Calculated properties

formula & space group & system & method & remark & result \\
\hline
inverse spinel zinc orthostannate & No. 91 & substitutional Ni on the Sn site & DD-RSH-CAM & less sure for a partly filled d or f shell; a charge may not be stable; the carriers may be the host's own; the host's gap may be too wide; this method missed its lab check & (+/0) charge transition level above the VBM 1.79 eV; (+/0) charge transition level below the CBM 2.99 eV \\
amino-functionalized m-HfO$_2$(001) with bridging NH$_2$ at 3.8 per nm² and bridging OH at 3.8 per nm² & - & recoil ejection of O from the surface, single recoil event of 11.03 eV, O knocked outward at 0° to the surface normal, starting 1.25 Å below the highest atom, 2 O-Hf bonds to the substrate, 1.06 nm² supercell at 0 K & r2SCAN molecular dynamics & - & maximum restoring force on the O atom 5.58 eV/Å; O height change z − z$_0$ at the peak restoring force 0.80 Å; polar emission angle as the O comes clear of the surface 17 °; E$_{kin}$,∥(O) on clearing the surface 0.10 eV; E$_k$(slab) when the O gets clear of the surface 0.51 eV; max atomic displacement (slab atoms, at the time of O escape) 0.32 Å \\
Os & P63/mmc & Li on Os's site & optB86b-vdW on r2SCAN geometries & not checked against measurements & dissolution energy of Li, referenced to bulk Li 1.28 eV \\
theta-aluminum oxide & - & substitutional Si on the Al site complexed with an O monovacancy, charge 0, spin 1/2, on the Al site with 4 O at a mean 1.77 Å and the O site with 3 Al at a mean 1.79 Å, about C1 symmetry, nucleus: Al with 5 O at 1.87 to 2.04 Å, with the most spin & DD-PBE0 on HSE06 geometries & - & ²⁷Al quadrupolar coupling constant 3.59 MHz; net spin within the atom's Voronoi cell 0.293 electrons \\
diffusion of the pair of substitutional Nb and a vacancy on Al sites along the Σ5 (210)[001] symmetric tilt grain boundary in L12 Al3Sc & - & - & r2SCAN meta-GGA & not checked against measurements & diffusion barrier along [001] 1.05 eV; diffusion barrier along [1$\bar{2}$0] 1.61 eV; minimum migration barrier over directions, relative to the bulk value -0.30 eV; migration barrier in the easiest direction minus the bulk's, plus the segregation energy -1.61 eV \\
indium zinc oxide (amorphous, 5 In per 1 Zn) & - & In atom (neighbours O at 2.07, 2.11, 2.12, 2.12 and 2.17 Å; nearest metal In at 3.17 Å; 1.98 Å from the defect) at an O vacancy (charge +2; the missing O was bonded to 4 In; nearest metals In at 2.0 Å, In at 2.5 Å, In at 2.9 Å, In at 3.0 Å and Zn at 3.2 Å) & r2SCAN ΔSCF & not checked against measurements; a learned potential made the glass; includes a lasting rearrangement of the glass; without the cell's charged background, about 0.2 eV higher per unit of positive charge & ΔE$_B$(In 3d) with respect to the pristine-film In average 0.06 eV \\
atomic nitrogen adsorbed on the Ru(0001) surface with 2.5 preadsorbed acetylacetonate ligands per nm² & - & 1.59 nm² cell, acac: acetylacetonate & r2SCAN+rVV10//rev-vdW-DF2 & the same calculation in rev-vdW-DF2 missed its lab check on clean surfaces; the clean surface's cell may differ in width & change in adsorbate binding energy from the clean surface (positive = weakened, negative = strengthened) 0.30 eV \\
amorphous Ga2O3 & - & Ga atom (with a share of the trapped electrons; neighbours O at 1.88, 1.89 and 1.93 Å; nearest metal Ga at 2.45 Å; 5.11 Å from the defect) at interstitial H (charge -1; as a hydroxyl; nearest metals Ga at 2.3 Å, Ga at 2.5 Å, Ga at 2.7 Å, Ga at 2.8 Å and Ga at 3.0 Å) & r2SCAN meta-GGA & a learned potential made the glass; metals trap two of the electrons; includes a lasting rearrangement of the glass & number of s electrons gained within the atom's sphere on introducing the defect 0.12 \\
3C-silicon carbide & No. 216 & substitutional Cd on the Si site, charge state +1, 3 unpaired electrons & PBEsol (partly with r2SCAN force constants) + T-matrix & not checked against measurements; the defect's scattering is probably a little low; a charged defect's resonance can depend on the cell's size; leaves out scattering by the defect's spin or reorientation; from a small supercell, whose images affect the defect strongly; sensitive to a small gap between the defect's levels & lowest resonance frequency in phonon scattering from the phase shifts, including broad resonances 3.7 THz \\
aluminum nitride & No. 186 & substitutional Ge on the Al site at a pure-screw threading dislocation (b = c), [0001] Burgers vector, [0001] line, energetically preferred core among those found, defect–defect distance along the line 10.0 Å & dielectric-dependent r2SCAN hybrid on r2SCAN geometries & the same calculation in r2SCAN missed its lab check in Si & defect–dislocation binding energy for q = +1, positive for attraction 0.45 eV \\
HZO & No. 7 & substitutional Mg on the Hf site complexed with interstitial H, total magnetization (μB): 1 for q = 0, 0 for q = -1, metastable minimum for q = 0 & DD-r2SCAN & one charge is never the lowest (negative U); the host also self-traps holes; such values missed their lab check & vertical optical ionization energy, hole to the valence band, initial charge state 0 2.90 eV \\
chlorine-passivated Si(100)-2×1 surface with a single Cl on every dimer atom & - & C atom (in CH3; bonded to 3 H, and to Si of the surface) of reacted ZnMe2 (split into CH3ClZn (with Cl from the slab, with no bond to the surface) and CH3 (on Si)), coverage = 0.85/nm2 & PBEsol ΔSCF on r2SCAN+rVV10 geometries & not checked against measurements; other products may be lower & core-level C 1s binding-energy shift (relative to C bonded to 3 H and Zn in gaseous ZnMe2) -0.49 eV \\
monoclinic zirconium dioxide & - & substitutional Hf on the Zr site complexed with substitutional Ta on the Zr site, charge 0, spin 1/2, about C1 symmetry, nucleus: Ta with 7 O at 2.01 to 2.24 Å, part of the defect and with the most spin & HSE06 hybrid DFT & transition-metal guests' couplings missed their lab check; much of the isotropic part may be the PAW potential's error; the PAW potential made test molecules' isotropic parts too large; the orbital term is left out, and may be large; the isotropic part lacks core polarization; in a test radical the isotropic part was over 25% off the all-electron value & isotropic hyperfine coupling constant of ¹⁸¹Ta -443 MHz \\
P at the coincidence interface of Mo(110) with N-terminated WC-type TaN(0001) & - & one solute atom per 1.05 nm², matched at 15:14 surface cells, rotated by 0.4°, TaN strained by 1.4% and -0.7% & RPBE & the same calculation in r2SCAN missed its lab check; an idealized interface, with no sites tried inside the TaN; the fracture surfaces are metastable & ΔW$_{sep}$ per solute atom (Rice-Wang), solute on the Mo fracture surface, negative for embrittlement -1.82 eV \\
second transition state in the aqueous cleavage of the Ga-O bond of Ga(OH)2(H2O)-OSi(OH)3 (a cluster model of a silicate of Ga) by H2O2 (keeping its O-O bond) & - & 3 further explicit waters, etchant at 1 mol/L, a path on which the metal first binds the new group; at this point: 2 H transfers & ωB97M-V/SMD//B3LYP-D4 & - & WBI of the Ga–O bond to the leaving group 0.60; IAO charge on the central Ga atom 1.38 e; leaving-oxygen IAO charge -1.00 e \\
first intermediate in the aqueous cleavage of the Ge-Ge bond of Ge(OH)F2-GeH3 (a cluster model of germanium) by OH⁻ & - & 3 further explicit waters, etchant at 1 mol/L, associative path; at this point: adduct & ωB97M-V/SMD//B3LYP-D4 & - & Wiberg bond index of the Ge–Ge bond to the leaving group 0.90; IAO charge on the central Ge atom 1.40 e; leaving-germanium IAO charge 0.25 e \\